First-principles data

We ran DFT-PBEsol on diffusion of the pair of substitutional Cl and a vacancy on Si sites along the (131) twin boundary in C54 TiSi2 (axis convention a < b < c (shortest to longest)) (remark: not checked against measurements) and found that its ΔEm ([10-1]) is 1.88 eV, its migration barrier in the plane, perpendicular to [10-1] is 2.31 eV, its lowest-direction migration energy relative to bulk is 0.69 eV and its migration barrier in the easiest direction minus the bulk's, plus the segregation energy is -0.70 eV.
When the fourth intermediate in the aqueous cleavage of the Si-N bond of Si(NHSiH3)(NH2)2-NH2 (a cluster model of silicon nitride) by HF with HCl (3 further explicit waters, etchant at 1 mol/L, its parts already together, associative path; at this point: adduct) is calculated with B3LYP-D4/C-PCM, the Si–N distance to the leaving group is 1.994 Å, the Si–O distance to the incoming group is 1.665 Å and the entering group–reaction centre–leaving group bond angle is 91 degrees.
We ran r2SCAN on r2SCAN+rVV10 geometries on the reaction Te-O + H2O → Te-OH + H-O of one molecule with one Te-O bond in TeO2 in non-crystalline form (attack at the Te of one TeO4 unit, 2.13 Å bond taken as typical, leaving O shared by 2 Te with a bridging angle of 132°) (remark: the same calculation in r2SCAN+rVV10 missed its lab check on reaction energies; a learned potential made the glass; other bonds change too) and found that its energy change on reaction, starting from the free gas and the gas-free glass (negative when favoured) is 0.14 eV.
We ran PBEsol ΔSCF on r2SCAN+rVV10 geometries on a C atom (in C4F4; bonded to 2 F and C, and to Al of the surface) of reacted hexafluorobutadiene (split into 2 × F (on Al) and C4F4 (on Al)) on bare Al(111) (coverage 0.91 per nm²) (remark: not checked against measurements; other products may be lower) and found that its C 1s binding energy shift with respect to C bound to 2 F and another C in gaseous C4F6 (adsorbate-free surface's work function added) is -4.61 eV.
When the (Y_Zr + Y_Zr) complex in ordered Hf0.5Zr0.5O2 [Pc, no. 7] (polar orthorhombic phase, Hf and Zr in alternate (001) planes, charge -1, spin 1/2, about C1 symmetry, nucleus: Zr with 7 O at 1.98 to 2.27 Å, 3.09 Å from the atom with the most spin) is calculated with r2SCAN on HSE06 geometries (remark: this charge is never the stable one; the isotropic part is numerically unsure by about 3 MHz; the isotropic part lacks core polarization; in a test radical the isotropic part was over 25% off the all-electron value), the isotropic component of the ⁹¹Zr hyperfine tensor is 2.38 MHz.
We ran optB88-vdW//rev-vdW-DF2 on the reaction Sc(Me-amd)Cp2* → Sc(CH3NC(CH3)NCH2)Cp2* + H* on Al/Sc-terminated Al3Sc(111) precovered with 6.9 CH3 per nm² (2.03 nm² cell, Me-amd: N,N'-dimethylacetamidinate) (remark: the same calculation in rev-vdW-DF2 missed its lab check on clean surfaces' barriers) and found that its Ea from the adsorbed reactant is 1.78 eV and its transition-state energy relative to the gas-phase reactant is 0.84 eV.
We ran r2SCAN-D4/SMD//B3LYP-D4 on aqueous-phase rupture of the Sn–O linkage by HCl in a tin-oxo photoresist modeled as the cluster Sn(OH)3-OSn(OH)2CH3 (explicit solvation by 3 extra waters, 1 molar etchant in preassociated form, bond from metal to entering group formed first) (remark: this method missed its lab check; the change with temperature is unreliable; the metal has fewer neighbors than in many solids, so may react far more easily than its film; the metal may hold too few waters; ωB97M-V's barriers on metals are below measured ones; forms with a further bridge, which can be much lower, were left out) and found that its log10(k_Eyring/s⁻¹) per bond at 80 °C with 1 mol/L pre-associated etchant is 7.7.
We ran DD-RSH-CAM on the point defect Ag_i in ordered Mg0.25Zn0.75Se [P-43m, no. 215] (ordered alloy) and found that its nearest-neighbour Ag–Se distance, charge state +1 is 2.61 Å.
When the point defect Ni_i in Al7BN8 [Cm, no. 8] (ordered alloy) is calculated with G0W0@r2SCAN + r2SCAN relaxation energies (remark: a lower state may be missing; less sure for a partly filled d or f shell; the host's gap may be too narrow; not converged with the cell's size; not checked against measurements), the (+1/0) defect level above the top of the valence band is 2.74 eV.
We ran ωB97M-V without VV10//ωB97X-D3(BJ) on gaseous LaCl3(thf) (name: trichloro(tetrahydrofuran)lanthanum) and found that its dipole moment is 6.51 D.
We ran PBEsol on HSE06 geometries on the (As_Si + Mg_Si) complex in 4H-SiC [P63mc, no. 186] (4H polytype, charge +1, spin 1, on the hexagonal site of Si and the quasi-cubic site of Si, about Cs symmetry, nucleus: Mg with 4 C at 2.07 to 2.13 Å, part of the defect, 2.13 Å from the atom with the most spin) and found that its e²qQ/h for ²⁵Mg is -7.68 MHz and its site spin magnetisation (Voronoi-cell integration) is 0.083 electrons.
When an S vacancy with added 2 H near the interface of amorphous Al2O3 on monolayer MoS2 (1.5 Å into the monolayer MoS2 from interface 1) is calculated with HSE06+D3(BJ) (remark: one site in one model; this method missed its lab check), the energy separation from the monolayer MoS2 VBM up to the (+2/+1) transition level is 0.71 eV and the energy separation from the monolayer MoS2 VBM up to the (+1/0) transition level is 1.18 eV.